Calculated properties

r2SCAN+rVV10 with HSE06 band edges gives a V(110) coating on fluorite-type SrF₂(110) an n-type Schottky barrier height of 2.11 eV.
r2SCAN predicts that amorphous SiO₂/largely crystalline HfO₂ with an oxide layer whose cations are 75% La and 25% Ba (remark: a learned potential made the glass) has a ΔVT of -0.888 V, a thickness gain of 2.964 Å and an energy difference ΔE per cation relative to the parent oxide crystal of -0.771 eV.
r2SCAN+rVV10 with HSE06 band edges gives the Rb₃AuO(110)/InAs(110) interface an Ev(Rb₃AuO) - Ev(InAs) of 0.75 eV and an Ec(Rb₃AuO) - Ec(InAs) of 1.43 eV.
r2SCAN+rVV10 gives Ti(0001) on WB(112) (α-MoB structure) a separation between the metal and substrate slabs of 1.58 Å.